First-principles data

[BLYP+D4] cubic LaAlO3 (Pm-3m), +1.5% biaxial strain in the (001) plane: lowest optical phonon frequency at Γ (imaginary shown as negative) = 127.9 1/cm
[PET-OMat-S (machine-learned potential)] LiScFe2O4 (P4/mmm): lowest optical phonon frequency at Γ (imaginary shown as negative) = -188.4 1/cm
[PET-OMat-S (machine-learned potential)] KBaAu2Al2 (Cm): lowest optical phonon frequency at Γ (imaginary shown as negative) = 37.41 1/cm
[GGA-PBEsol] SnPbSe2 (R-3m), -2.4% biaxial strain in the (10-10) plane: lowest optical phonon frequency at Γ (imaginary shown as negative) = 44.04 1/cm
[MACE-MPA-0 (machine-learned potential)] NbZrTi2Si4 (Pm): lowest optical phonon frequency at Γ (imaginary shown as negative) = 128.1 1/cm
[GGA-PBE] CdCr2S4 thiospinel: lowest optical phonon frequency at Γ (imaginary shown as negative) = 92.38 1/cm
[MACE-MPA-0 (machine-learned potential)] BaCuSnO4 (I4mm): lowest optical phonon frequency at Γ (imaginary shown as negative) = -127.0 1/cm
[DFT-LDA] Mg2AsBr (R3m) (remark: doubtful): lowest optical phonon frequency at Γ (imaginary shown as negative) = 48.51 1/cm
[CHGNet 0.3.0 (machine-learned potential)] NiFe3O6 (R3): lowest optical phonon frequency at Γ (imaginary shown as negative) = 133.6 1/cm
[MACE-MPA-0 (machine-learned potential)] YAl3N4 (Cmmm): lowest optical phonon frequency at Γ (imaginary shown as negative) = 120.3 1/cm
[r2SCAN meta-GGA] Hf2Au (I4/mmm): lowest optical phonon frequency at Γ (imaginary shown as negative) = 80.40 1/cm
[GGA-PBE] Ba2PCl (R-3m), +4.5% uniaxial strain along [1-100], other dimensions held: lowest optical phonon frequency at Γ (imaginary shown as negative) = 55.68 1/cm
[MACE-MPA-0 (machine-learned potential)] Pt3PdGe2Si2 (Pm): lowest optical phonon frequency at Γ (imaginary shown as negative) = 42.71 1/cm
[SevenNet-0 (machine-learned potential)] Mo4Cr2CN5 (P3m1): lowest optical phonon frequency at Γ (imaginary shown as negative) = -141.5 1/cm
[GFN1-xTB (tight binding)] CaF2-type NiSi2, -3% uniaxial strain along [001], other dimensions held: lowest optical phonon frequency at Γ (imaginary shown as negative) = 186.3 1/cm
[GGA-PBEsol] Li2MgGeO4 (C2/m): lowest optical phonon frequency at Γ (imaginary shown as negative) = 221.8 1/cm